DFT results

Calculations on t-ZrO2 (-3.6% equibiaxial strain in (110), other strain components zero) with PBE (remark: doubtful) yield a directional harmonic mean hole mass ⟨1/m_h*⟩⁻¹ of 1.064 m_e.
With rSCAN, we obtain for Al3Ga2As5 in R3m, rhombohedral (using the In2Al3As5 cell parameters) a directional harmonic mean hole mass ⟨1/m_h*⟩⁻¹ of 0.162 m_e.
With r2SCAN, we obtain for AlGaP2 in Cm, monoclinic a directional harmonic mean hole mass ⟨1/m_h*⟩⁻¹ of 0.353 m_e.
With PBE, we obtain for Ge7Si3 in R3m, rhombohedral a directional harmonic mean hole mass ⟨1/m_h*⟩⁻¹ of 0.069 m_e.
Calculations on O3-NaCoO2 in R-3m (+3% uniaxial strain along [1-100], other dimensions held) with TASK (remark: doubtful: the result may have an error that comes from the set-up or the analysis) yield a directional harmonic mean hole mass ⟨1/m_h*⟩⁻¹ of 4.952 m_e.
With r2SCAN+rVV10, we obtain for NbTaK2O6 in P4/mmm, tetragonal (remark: doubtful) a directional harmonic mean hole mass ⟨1/m_h*⟩⁻¹ of 1.614 m_e.
Calculations on a sheet of TiPt2S2Se4 (+1% uniaxial strain along a shortest lattice vector) with PBEsol yield a directional harmonic mean hole mass ⟨1/m_h*⟩⁻¹ of 0.374 m_e, an energy relative to the unstrained structure of 0.741 meV/atom and a uniaxial stress as force per unit width (positive for tension) of 0.715 N/m.
Calculations on LuSiGeNbO8 in I-4m2, tetragonal (using the LaSiGeNbO8 cell parameters) with PBE yield a directional harmonic mean hole mass ⟨1/m_h*⟩⁻¹ of 3.102 m_e.
With r2SCAN+rVV10, we obtain for Al2B4N3As3 in Amm2, orthorhombic (using the Al2B4N3P3 cell parameters) a directional harmonic mean hole mass ⟨1/m_h*⟩⁻¹ of 0.521 m_e.
Calculations on an atomically thin sheet of PbS with PBE+SOC yield a directional harmonic mean hole mass ⟨1/m_h*⟩⁻¹ of 0.174 m_e.
With GLLB-SC, we obtain for InNaCs2Cl6 in Fm-3m, cubic (+1.6% equibiaxial strain in (001), other strain components zero) (remark: doubtful) a directional harmonic mean hole mass ⟨1/m_h*⟩⁻¹ of 2.056 m_e.
Calculations on Ti2PbSrO6 in I-42m, tetragonal (+1% biaxial strain parallel to (001)) with PBE (remark: doubtful) yield a directional harmonic mean hole mass ⟨1/m_h*⟩⁻¹ of 1.504 m_e.
Calculations on W2Mo2S7Se in Pm (-1.6% biaxial strain in the (001) plane) with vdW-DF2 yield a directional harmonic mean hole mass ⟨1/m_h*⟩⁻¹ of 0.851 m_e.
With mBJ, we obtain for Sr3HfTiO7 in I4mm a directional harmonic mean hole mass ⟨1/m_h*⟩⁻¹ of 1.666 m_e.
Calculations on tetragonal BaO2 in I4/mmm, tetragonal (+1% axial strain in the [100] direction) with WC yield a directional harmonic mean hole mass ⟨1/m_h*⟩⁻¹ of 2.934 m_e, an energy relative to the unstrained structure of 0.449 meV/atom and a uniaxial stress σ (positive in tension) of 1.014 GPa.
With PBEsol, we obtain for InScN2 in P3m1 (-1% biaxial strain in the (0001) plane) (remark: doubtful) a directional harmonic mean hole mass ⟨1/m_h*⟩⁻¹ of 1.076 m_e.
With r2SCAN, we obtain for Mo3WS3Se5 in P3m1, trigonal a directional harmonic mean hole mass ⟨1/m_h*⟩⁻¹ of 1.049 m_e.
With PBE, we obtain for SnSi4C5 in I-4m2, tetragonal (shear strain of +5.4% between the [100] and [001] directions) (remark: doubtful) a directional harmonic mean hole mass ⟨1/m_h*⟩⁻¹ of 0.700 m_e.
With PBEsol, we obtain for GeSi2O6 in C2, monoclinic (+2.4% axial strain in the [001] direction) (remark: doubtful) a directional harmonic mean hole mass ⟨1/m_h*⟩⁻¹ of 3.889 m_e.
Calculations on GaScN2 in R-3m, rhombohedral (using the ScInN2 cell parameters) with PBE yield a directional harmonic mean hole mass ⟨1/m_h*⟩⁻¹ of 0.591 m_e.
Calculations on HfSnO4 in Pnc2 with PBEsol (remark: doubtful) yield a directional harmonic mean hole mass ⟨1/m_h*⟩⁻¹ of 2.366 m_e.
Calculations on BaSrZr2O6 in P4/mmm with BLYP (remark: doubtful) yield a directional harmonic mean hole mass ⟨1/m_h*⟩⁻¹ of 1.357 m_e.
Calculations on HfTiO4 in P21/m with PBE (remark: doubtful) yield a directional harmonic mean hole mass ⟨1/m_h*⟩⁻¹ of 1.923 m_e.
With r2SCAN, we obtain for Y2PF3 in Cmmm (at 6 GPa) a directional harmonic mean hole mass ⟨1/m_h*⟩⁻¹ of 2.005 m_e.